Computed values

C10H10Cl2HgN6O2 (P-1), at 1.5 GPa by PET-OMAD-S+D3(BJ) (machine-learned potential) => lowest zone-center optical phonon frequency (negative if imaginary) 24.38 1/cm
Au4Ag4Pb (I4/mmm) by MACE-MPA-0 (machine-learned potential) => lowest zone-center optical phonon frequency (negative if imaginary) 43.56 1/cm
MnPt6Ta (No. 123) by PET-OMat-S (machine-learned potential) => lowest zone-center optical phonon frequency (negative if imaginary) 79.67 1/cm
Co4CuPt (No. 25) by SevenNet-0 (machine-learned potential) => lowest zone-center optical phonon frequency (negative if imaginary) 53.96 1/cm
CH3Cl (No. 14), at 2 GPa by r2SCAN+D3(BJ) => lowest zone-center optical phonon frequency (negative if imaginary) 55.26 1/cm
Hf3NbZn8 (No. 156) by PET-OMat-S (machine-learned potential) => lowest zone-center optical phonon frequency (negative if imaginary) 75.62 1/cm
Hg4Mg3Se2Te5 (No. 160) by SevenNet-0 (machine-learned potential) => lowest zone-center optical phonon frequency (negative if imaginary) 13.66 1/cm
V3W2 (No. 12) by PET-OMat-S (machine-learned potential) => lowest zone-center optical phonon frequency (negative if imaginary) 111.0 1/cm